We ran PW6B95-D3(BJ)//ωB97X-D3(BJ) on the gas-phase protolysis Ru(MeCp)2 + N2H4 → Ru(NH2NH)(MeCp) + MeCpH (MeCpH: 1-methylcyclopentadiene) (remark: the same calculation in ωB97M-V missed its lab check on transition metals' reaction enthalpies) and found that its reaction enthalpy at 298 K is 235.2 kJ/mol.

We ran r2SCAN-D4//ωB97X-D3(BJ) on Ti(CH3)Cl3 + SiH2I2 → Ti(CH3)Cl2I + SiH2ClI (gas-phase ligand exchange) (remark: not checked against measurements) and found that its reaction enthalpy at 298 K is -0.1 kJ/mol.

When the gas-phase protolysis Pt(MeCp)(CH3)3 + CH3SH → Pt(CH3S)(CH3)3 + MeCpH (MeCpH: 1-methylcyclopentadiene) is calculated with r2SCAN-D4//ωB97X-D3(BJ) (remark: the same calculation in ωB97M-V missed its lab check on transition metals' reaction enthalpies), the reaction enthalpy at 298 K is 64.3 kJ/mol.

When the gas-phase ligand exchange Pt(CH3)2(cod) + SiH2I2 → Pt(CH3)(cod)I + SiH2ICH3 (cod: 1,5-cyclooctadiene) is calculated with ωB97M-V//ωB97X-D3(BJ) (remark: not checked against measurements), the reaction enthalpy at 298 K is -84.9 kJ/mol, the Gibbs energy of reaction at 100 °C and 1 bar is -87.4 kJ/mol, the Gibbs energy of reaction at 200 °C and 1 bar is -87.9 kJ/mol, the Gibbs energy of reaction at 300 °C and 1 bar is -88.4 kJ/mol and the Gibbs energy of reaction at 400 °C and 1 bar is -88.8 kJ/mol.

When the gas-phase addition RuOF4 + SiH4 → RuH(SiH3O)F4 is calculated with PBE0-D3(BJ)//ωB97X-D3(BJ) (remark: not checked against measurements; spin-contaminated; a species has a lower, rearranged form), the reaction enthalpy at 298 K is 19.2 kJ/mol.

We ran PW6B95-D3(BJ)//ωB97X-D3(BJ) on the protonolysis reaction SiH(CH3)3(g) + CH3CH2OH(g) → SiH(CH3)2(OCH2CH3)(g) + CH4(g) and found that its reaction enthalpy at 298 K is -107.9 kJ/mol.

We ran r2SCAN-D4//ωB97X-D3(BJ) on the protonolysis reaction Ni(CH2CHCH2)2(g) + PH3(g) → Ni(CH2CHCH2)(PH2)(g) + CH3CHCH2(g) (remark: the same calculation in ωB97M-V missed its lab check on transition metals' reaction enthalpies) and found that its reaction enthalpy at 298 K is 68.8 kJ/mol.

When the gas-phase ligand exchange Ti(N(CH3)2)3Cp + AlCl3 → Ti(N(CH3)2)3Cl + AlCpCl2 is calculated with PW6B95-D3(BJ)//ωB97X-D3(BJ) (remark: not checked against measurements), the reaction enthalpy at 298 K is -4.3 kJ/mol.

When the gas-phase oxidative addition (OA) step [Rh(acac)(CO)] + GeH4 → [RhH(GeH3)(acac)(CO)] (acac: acetylacetonate) is calculated with ωB97M-V//ωB97X-D3(BJ) (remark: this method missed its lab check on transition metals' reaction enthalpies), the reaction enthalpy at 298 K is -149.5 kJ/mol, the Gibbs energy of reaction at 100 °C and 1 bar is -95.7 kJ/mol, the Gibbs energy of reaction at 200 °C and 1 bar is -80.8 kJ/mol, the Gibbs energy of reaction at 300 °C and 1 bar is -66.0 kJ/mol and the Gibbs energy of reaction at 400 °C and 1 bar is -51.3 kJ/mol.

When the gas-phase ligand exchange Rh(acac)(cod) + SiH(CH3)3 → RhH(cod) + Si(CH3)3(OC(CH3)(CHC(CH3)(O))) (acac: acetylacetonate, cod: 1,5-cyclooctadiene) is calculated with PW6B95-D3(BJ)//ωB97X-D3(BJ) (remark: not checked against measurements), the reaction enthalpy at 298 K is 125.5 kJ/mol.

When the gas-phase reaction Mo(CO)5 + C6H5OH → MoH(OC6H5)(CO)5 (second reactant: a molecular model of a phenolic hydroxyl; surface modeled: an oxidised carbon mask, or a resist) is calculated with PW6B95-D3(BJ)//ωB97X-D3(BJ) (remark: not checked against measurements; the path may end in a higher isomer of the product), the reaction enthalpy at 298 K is 11.1 kJ/mol.

When the gas-phase protolysis TiCpCl3 + HBr → TiCpBrCl2 + HCl is calculated with PW6B95-D3(BJ)//ωB97X-D3(BJ) (remark: the same calculation in ωB97M-V missed its lab check on transition metals' reaction enthalpies), the reaction enthalpy at 298 K is -3.1 kJ/mol.

When the gas-phase protolysis RhCl3 + CH3C(O)OH → Rh(CH3C(O)O)Cl2 + HCl is calculated with CCSD(T)//ωB97X-D3(BJ) (remark: the same calculation in ωB97M-V missed its lab check on transition metals' reaction enthalpies; a ground state's spin is unsure; a large T1 diagnostic), the reaction enthalpy at 298 K is -34.7 kJ/mol.

We ran ωB97M-V//ωB97X-D3(BJ) on the protonolysis reaction HfCl4(g) + HBr(g) → HfBrCl3(g) + HCl(g) (remark: this method missed its lab check on transition metals' reaction enthalpies) and found that its reaction enthalpy at 298 K is 2.5 kJ/mol, its Gibbs energy of reaction at 100 °C and 1 bar is -0.6 kJ/mol, its Gibbs energy of reaction at 200 °C and 1 bar is -1.2 kJ/mol, its Gibbs energy of reaction at 300 °C and 1 bar is -1.8 kJ/mol and its Gibbs energy of reaction at 400 °C and 1 bar is -2.4 kJ/mol.

We ran PBE0-D3(BJ)//ωB97X-D3(BJ) on the protonolysis reaction SiCl(CH3)3(g) + PH3(g) → CH3Si(CH3)2PH2(g) + HCl(g) and found that its reaction enthalpy at 298 K is 85.1 kJ/mol.

We ran r2SCAN-D4//ωB97X-D3(BJ) on the gas-phase abstraction Rh(EtCp)(chd) + CH3 → Rh(cyclo[C(CHCH3)CHCHCHCH])(chd) + CH4 (chd: 1,3-cyclohexadiene) (remark: the same calculation in ωB97M-V missed its lab check on transition metals' reaction enthalpies) and found that its reaction enthalpy at 298 K is -74.2 kJ/mol.

When the gas-phase reaction Sn(N(CH3)2)4 + CH3 → Sn(CH3NCH2)(N(CH3)2)3 + CH4 is calculated with PW6B95-D3(BJ)//ωB97X-D3(BJ), the reaction enthalpy at 298 K is -70.6 kJ/mol.

We ran ωB97M-V//ωB97X-D3(BJ) on SnCl2 + GeH4 → SnHCl + GeH3Cl (gas-phase ligand exchange) (remark: not checked against measurements) and found that its reaction enthalpy at 298 K is 81.1 kJ/mol, its Gibbs energy of reaction at 100 °C and 1 bar is 75.2 kJ/mol, its Gibbs energy of reaction at 200 °C and 1 bar is 73.5 kJ/mol, its Gibbs energy of reaction at 300 °C and 1 bar is 71.8 kJ/mol and its Gibbs energy of reaction at 400 °C and 1 bar is 69.9 kJ/mol.

We ran PBE0-D3(BJ)//ωB97X-D3(BJ) on the formation of IrH(Me-amd)I(CO) from Ir(Me-amd)(CO) and HI by gas-phase oxidative addition (Me-amd: N,N'-dimethylacetamidinate) (remark: the same calculation in ωB97M-V missed its lab check on transition metals' reaction enthalpies) and found that its reaction enthalpy at 298 K is -254.7 kJ/mol.

When the gas-phase ligand metathesis Mo(N(CH3)2)4 + SiH2I2 ⟶ Mo(N(CH3)2)3I + SiH2IN(CH3)2 is calculated with PW6B95-D3(BJ)//ωB97X-D3(BJ) (remark: not checked against measurements), the reaction enthalpy at 298 K is -69.2 kJ/mol.

We ran PW6B95-D3(BJ)//ωB97X-D3(BJ) on MoI4 + SiH(CH3)3 → MoHI3 + SiI(CH3)3 (gas-phase ligand exchange) (remark: not checked against measurements) and found that its reaction enthalpy at 298 K is 39.3 kJ/mol.

We ran PW6B95-D3(BJ)//ωB97X-D3(BJ) on VOCl3 + SiH2I2 → VOCl2I + SiH2ClI (gas-phase ligand exchange) (remark: not checked against measurements) and found that its reaction enthalpy at 298 K is -13.8 kJ/mol.

We ran r2SCAN-D4//ωB97X-D3(BJ) on ReCl5 + AlI3 → ReCl4I + AlClI2 (gas-phase ligand exchange) (remark: not checked against measurements; strong spin-orbit coupling is left out) and found that its reaction enthalpy at 298 K is -24.2 kJ/mol.

We ran ωB97M-V//ωB97X-D3(BJ) on the protonolysis reaction Ti(CH3)Cl3(g) + HCOOH(g) → Ti(HCOO)Cl3(g) + CH4(g) (remark: this method missed its lab check on transition metals' reaction enthalpies) and found that its reaction enthalpy at 298 K is -130.0 kJ/mol, its Gibbs energy of reaction at 100 °C and 1 bar is -117.9 kJ/mol, its Gibbs energy of reaction at 200 °C and 1 bar is -114.2 kJ/mol, its Gibbs energy of reaction at 300 °C and 1 bar is -110.3 kJ/mol and its Gibbs energy of reaction at 400 °C and 1 bar is -106.2 kJ/mol.

We ran r2SCAN-D4//ωB97X-D3(BJ) on the protonolysis reaction Si(CH3)4(g) + HI(g) → SiI(CH3)3(g) + CH4(g) and found that its reaction enthalpy at 298 K is -100.0 kJ/mol.

We ran r2SCAN-D4//ωB97X-D3(BJ) on the gas-phase protolysis TaH(NH2)2Cp2 + NH3 → Ta(NH2)3Cp2 + H2 (remark: the same calculation in ωB97M-V missed its lab check on transition metals' reaction enthalpies) and found that its reaction enthalpy at 298 K is -26.1 kJ/mol.

When the Sc(N(CH3)2)2(SiH3) + HN(CH3)2 product channel of the gas-phase Sc(N(CH3)2)3 + SiH4 reaction is calculated with r2SCAN-D4//ωB97X-D3(BJ) (remark: not checked against measurements), the reaction enthalpy at 298 K is 91.7 kJ/mol.

We ran r2SCAN-D4//ωB97X-D3(BJ) on the protonolysis reaction GaH2(CH3)(g) + H2(g) → GaH3(g) + CH4(g) and found that its reaction enthalpy at 298 K is -22.8 kJ/mol.

We ran r2SCAN-D4//ωB97X-D3(BJ) on the protonolysis reaction TaHI4(g) + H2(g) → TaH2I3(g) + HI(g) (remark: the same calculation in ωB97M-V missed its lab check on transition metals' reaction enthalpies) and found that its reaction enthalpy at 298 K is 126.2 kJ/mol.

We ran r2SCAN-D4//ωB97X-D3(BJ) on Rh(C2H5)Cl2 + Zn(C2H5)2 → Rh(C2H5)2Cl + Zn(C2H5)Cl (gas-phase ligand exchange) (remark: not checked against measurements; a ground state's spin is unsure) and found that its reaction enthalpy at 298 K is -142.8 kJ/mol.

We ran PW6B95-D3(BJ)//ωB97X-D3(BJ) on the gas-phase oxidative addition NbHCp2 + H2 → NbH3Cp2 (remark: the same calculation in ωB97M-V missed its lab check on transition metals' reaction enthalpies) and found that its reaction enthalpy at 298 K is -88.7 kJ/mol.

When the gas-phase protolysis MoI4 + HCOOH → Mo(HCOO)I3 + HI is calculated with PW6B95-D3(BJ)//ωB97X-D3(BJ) (remark: the same calculation in ωB97M-V missed its lab check on transition metals' reaction enthalpies), the reaction enthalpy at 298 K is 37.7 kJ/mol.